SrCa$_{2}$Cu$_{2}$Ge$_{2}$ (space group R$\bar{3}$m, rhombohedral) | DFT-r2SCAN | interband part of Im ε(ω) at a photon energy of 3 eV: 11 | interband part of Im ε(ω) at a photon energy of 5 eV: 5.4